Computed values

| Crystal | Space group | System | Theory | Remark | Work function Φ [eV] | measured |
|---|---|---|---|---|---|---|
| rhombohedral V4Cr (10-11) | #166 | 3.4-Å-thick slab | DFT-r2SCAN | - | 3.68 | - |
| Sc3As2Se | Immm | (100) surface, 7.6 Å film | DFT-r2SCAN | - | 3.67 | - |
| Zr4SnSe10 | - | neutral Se-site vacancy (site 1 of 5) in a sheet, 30-atom simulation cell | DFT-r2SCAN | doubtful | 5.13 | - |
| LiCrSe2 | - | (11-20)-oriented slab, approx. thickness: 7 Å, orientation: {110} (parent cubic basis), substitution: Na for outermost Li | EV93 | - | 3.61 | - |
| rhombohedral RhCo4 (0001) | #166 | 10.1-Å-thick slab | DFT-r2SCAN | - | 4.90 | - |
| rhombohedral Co4Pd (10-11) | #166 | 8.8-Å-thick slab | optPBE-vdW | - | 4.83 | - |
| rhombohedral Sc3Zr2N4 (10-11) | #166 | 8.3-Å-thick slab | DFT-PBEsol | - | 3.68 | - |
| hexagonal Bi (10-10) | #194 | 9.3-Å-thick slab | GAM | - | 3.86 | Bi (α-As type, R-3m): work function = 4.3 eV |
| orthorhombic CaAg2TeSe4 (110) | #74 | 8.5-Å-thick slab | DFT-PBEsol | - | 4.62 | - |
| orthorhombic Co2Pd2Ni3 (100) | #44 | 5.1-Å-thick slab | DFT-r2SCAN | - | 4.33 | - |
| tetragonal Cu5Al4 (110) | #139 | 5.6-Å-thick slab | DFT-HSE06 | doubtful: the k-mesh, or the interpolation on it, may be too coarse | 4.33 | - |
| orthorhombic CaPdIn2 (001) | #63 | 11.6-Å-thick slab | DFT-PBEsol | - | 4.09 | - |
| cubic Li2CdSb (110) | #225 | 9.5-Å-thick slab | DFT-r2SCAN | - | 3.58 | - |
| CaYAuAg | F-43m | (110) surface, 10.1 Å film | vdW-DF-C09 | - | 2.53 | - |
| tetragonal SrAg2GaS4 (100) | #121 | 6.7-Å-thick slab | r2SCAN+D3(BJ) | - | 6.32 | - |
| orthorhombic Pt6NiZn2 (001) | #69 | 11.7-Å-thick slab | DFT-r2SCAN | - | 5.29 | - |